Q: What does r²SCAN give for the oxygen-carbon pair (OC–CSi) in 4H-silicon carbide (4H polytype, charge +1, Cs symmetry, local vibrational mode: the highest of 3, mostly of atoms other than the defect's C and O, in a phonon gap) (remark: its lab check passed, but had no case like this)?
A: The ¹²C→¹³C isotope shift of the harmonic frequency for the defect's C atom is -0.7 cm-1 and the ¹²C→¹³C isotope shift of the harmonic frequency for one C atom 1.58 Å from the defect's C is -9.3 cm-1.

Q: What does r²SCAN give for Re on W's site next to interstitial H in 2H-WSe2 (P63/mmc) (2H polytype, at the measured lattice, charge 0, C2v symmetry, local vibrational mode: the 3rd highest of 3, a bend or wag of H across its bonds to W and W)?
A: The change in harmonic wavenumber upon deuteration at the defect's H site is -252.9 cm-1 and the harmonic H/D frequency ratio with the defect's H replaced by D is 1.409.

Q: What does r²SCAN give for C on S's site next to N on S's site in 2H-WS2 (P63/mmc) (2H polytype, at the measured lattice, charge -1, C3v symmetry, local vibrational mode: the 4th highest of 4, shared by the defect's C and N) (remark: may lie within the host's longitudinal optical band)?
A: The isotopic shift in harmonic frequency on replacing the defect's ¹⁴N with ¹⁵N is -5.4 cm-1 and the ¹²C→¹³C isotope shift of the harmonic frequency for the defect's C atom is -3.9 cm-1.

Task: estimate the r²SCAN result for the silicon-germanium pair (SiIn–GeIn) in bixbyite indium oxide (Ia3̄, #206) (charge +2, C1 symmetry, local vibrational mode: the highest of 5 found about its light atoms, mainly a stretch of O-Si) (remark: its lab check passed, but had no case like this).
Answer: ²⁸Si→³⁰Si isotope shift of the harmonic frequency for the defect's Si atom -6.6 cm-1 and harmonic isotopic shift on replacing ¹⁶O with ¹⁸O at a site 1.67 Å from the defect's Si -30.2 cm-1

Task: estimate the r²SCAN result for the lithium-carbon pair (LiGa–CO) in beta-gallium oxide (C2/m, #12) (charge +2, at a 6-fold site of Ga, 3-fold site of O and a 4-fold site of O, C1 symmetry, local vibrational mode: the 3rd highest of 3) (remark: its lab check passed, but had no case like this; the structure may be metastable in r2SCAN; may lie within the host's longitudinal optical band).
Answer: ¹²C→¹³C isotope shift of the harmonic frequency for the defect's C atom -5.1 cm-1

Task: estimate the r²SCAN result for the silicon-manganese pair (SiGa–MnGa) in wurtzite gallium nitride (P6₃mc, #186) (charge +1, Cs symmetry, local vibrational mode: the 4th highest of 8, mainly a stretch of N-Si) (remark: may lie within the host's longitudinal optical band).
Answer: ²⁸Si→³⁰Si isotope shift of the harmonic frequency for the defect's Si atom -4.0 cm-1 and Δω_harm (¹⁴N → ¹⁵N at an N site 1.79 Å from the defect Si) -14.2 cm-1

Q: What does r²SCAN give for the hydrogen-bismuth pair (Hᵢ–Bi(Ge)) in germanium-I (at the measured lattice, charge 0, C3v symmetry, local vibrational mode: the highest of 2, mainly a stretch of Ge-H) (remark: the cell may be too small)?
A: The change in harmonic wavenumber upon deuteration at the defect's H site is -525.5 cm-1 and the harmonic H/D frequency ratio with the defect's H replaced by D is 1.407.

Q: What does r²SCAN give for the oxygen-magnesium pair (OAs–MgGa) in zinc-blende gallium arsenide (F4̄3m, #216) (charge 0, Cs symmetry, local vibrational mode: the 2nd highest of 4)?
A: The ν_harm(¹⁸O) − ν_harm(¹⁶O) for isotopic substitution of the defect O is -23.6 cm-1.